Computed values

crystal, symmetry, case, theory, remark, isotropic part of the ²⁹Si hyperfine tensor [MHz], b(²⁹Si) (A∥ = a + 2b) [MHz]
diamond cubic silicon, Fd-3m, "Pt in an interstitial position (Pt_i), charge +1, spin 1/2, about C2h symmetry, nucleus: Si with 4 Si at 2.32 to 2.36 Å, 2.32 Å from the atom with the most spin, mean of 2 alike", PBEsol on HSE06 geometries, probably depends on the cell's size; the isotropic part lacks core polarization, 2.15, -0.75